(1 1 0)-oriented MnCo2Pd surface [P4mm], 5.8 Å thin film
functional: MACE-MPA-0 (machine-learned potential)
specific surface energy: 1.83 J m-2

(1 0 0)-oriented β-NaFeO2-type zinc germanium nitride surface, 5.4 Å thin film
functional: DFT (LDA)
remark: doubtful: it includes the strain energy of another functional's geometry
specific surface energy: 1.93 J m-2

KAg2AsO4 [I-42m], (100) surface, 5.9 Å film
functional: DFT-PBEsol
specific surface energy: 0.30 J m-2

(11-20)-oriented Ga2Al2SbAs3 surface [R3m], 4.1 Å thin film
functional: DFT (LDA)
remark: doubtful: it includes the strain energy of another functional's geometry
specific surface energy: 0.63 J m-2

(1 0 0)-oriented monoclinic gallium oxide surface, 6.0 Å thin film
functional: PBE+D3(BJ)
remark: doubtful: it includes the strain energy of another functional's geometry
specific surface energy: 0.82 J m-2

SiC [Ama2], (100) surface, 4.3 Å film
functional: optB86b-vdW
remark: doubtful: it includes the strain energy of another functional's geometry
specific surface energy: 0.71 J m-2
measured: SiC (hexagonal, P63mc): mean surface energy = 3 J/m²

(0001)-oriented eta-TiNi3 surface [P63/mmc], 14.4 Å thin film
functional: DFT-r2SCAN
remark: doubtful: it includes the strain energy of another functional's geometry
specific surface energy: 2.36 J m-2

lithium indium oxide (LiInO2) [I41/amd], (1 1 0) slab, 4.6 Å thin film
functional: rVV10
remark: doubtful: it includes the strain energy of another functional's geometry
specific surface energy: 1.70 J m-2

(11-20)-oriented Mg3SSe2 surface [P3m1], 4.1 Å thin film
functional: rSCAN
remark: doubtful: it includes the strain energy of another functional's geometry
specific surface energy: 0.47 J m-2

9R Li [R-3m], (11-20) surface, 7.7 Å film
functional: DFT-PBEsol
specific surface energy: 0.49 J m-2

(10-10)-oriented 4H-zinc selenide surface, 10.4 Å thin film
functional: DFT-PBEsol
specific surface energy: 0.48 J m-2
measured: ZnSe (F-43m): surface energy = 0.6 J/m² ((110) face, fracture energy, fracture experiments)

HfTiGe2Si2 [F222], (110) surface, 6.4 Å film
functional: PET-OMat-S (machine-learned potential)
specific surface energy: 1.41 J m-2

(1 0 0)-oriented Co2GeSi surface [P21], 8.9 Å thin film
functional: DFT-PBEsol
specific surface energy: 1.76 J m-2

(1 1 0)-oriented PtNi3 surface [C2/m], 8.8 Å thin film
functional: DFT-r2SCAN
remark: doubtful: it includes the strain energy of another functional's geometry
specific surface energy: 2.25 J m-2

(1 1 0)-oriented Fe5Co2Ni3 surface [P2/m], 4.3 Å thin film
functional: PET-OMat-S (machine-learned potential)
specific surface energy: 2.25 J m-2

(11-20)-oriented In2NP surface [P3m1], 5.7 Å thin film
functional: DFT-PBEsol
specific surface energy: 0.65 J m-2

TiMo2 [Fmmm], (001) surface, 6.6 Å film
functional: PET-OMat-S (machine-learned potential)
specific surface energy: 2.76 J m-2

A-type Y2O3 [P-3m1], (11-20) surface, 7.3 Å film
functional: DFT (LDA)
specific surface energy: 1.77 J m-2
measured: Y2O3 (cubic, Ia-3): mean surface energy = 1.66 J/m² (surface enthalpy)

(1 0 0)-oriented W2Mo3 surface [C2/m], 6.4 Å thin film
functional: DFT-PBE
remark: doubtful: it includes the strain energy of another functional's geometry
specific surface energy: 3.23 J m-2

wurtzite AlP [P63mc], (11-20) surface, 13.5 Å film
functional: PBEsol+D3(BJ)
remark: doubtful: it includes the strain energy of another functional's geometry
specific surface energy: 1.23 J m-2

magnesium phosphide (Mg3P2) [P-3m1], (0001) slab, 13.0 Å thin film
functional: DFT-PBE
remark: doubtful: it includes the strain energy of another functional's geometry
specific surface energy: 0.66 J m-2

K2PdC2 [P-3m1], (11-20) surface, 5.2 Å film
functional: DFT (LDA)
specific surface energy: 0.40 J m-2

FeB-type HfSi [Pnma], (001) surface, 13.1 Å film
functional: PET-OMAD-S (machine-learned potential)
specific surface energy: 2.33 J m-2

Ni2InSb [Pmn21], (100) surface, 3.8 Å film
functional: SevenNet-0 (machine-learned potential)
specific surface energy: 0.76 J m-2

(1 0 0)-oriented Cu3Ti-type Cu3Sn surface, 4.2 Å thin film
functional: DFT (LDA)
specific surface energy: 1.20 J m-2

indium monoselenide (InSe) [Pnnm], (0 1 0) slab, 22.1 Å thin film
functional: DFT-PBE
remark: doubtful: it includes the strain energy of another functional's geometry
specific surface energy: 0.42 J m-2

(10-10)-oriented Sc2In surface [P63/mmc], 12.9 Å thin film
functional: DFT-PBEsol
specific surface energy: 1.42 J m-2

rubidium hexafluoroarsenate (RbAsF6) [R-3], (11-20) slab, 7.6 Å thin film
functional: DFT-PBEsol
specific surface energy: 0.07 J m-2

(0 0 1)-oriented MgZnO2 surface [I41/amd], 10.6 Å thin film
functional: DFT (LDA)
remark: doubtful: it includes the strain energy of another functional's geometry
specific surface energy: 1.25 J m-2

(1 1 0)-oriented Cr2In surface [I4/mmm], 4.3 Å thin film
functional: r2SCAN+rVV10
remark: doubtful: it includes the strain energy of another functional's geometry
specific surface energy: 1.62 J m-2

(11-20)-oriented LaAgF4 surface [R-3m], 6.2 Å thin film
functional: DFT-PBEsol
specific surface energy: 0.47 J m-2

(0 1 0)-oriented VPtNi surface [Imm2], 7.3 Å thin film
functional: DFT-PBE
specific surface energy: 2.72 J m-2